Simulation summary

Within LDA, B2Se2ClF (Amm2) is found to have a formation energy from the elements of -0.85 eV per atom.